First-principles data

- Au4SnGe3As4 (P1, #1): B1WC (remark: doubtful: it includes the strain energy of another functional's geometry) energy of mixing from AuSnAs and AuGeAs in the C2 structure 7.537 meV/atom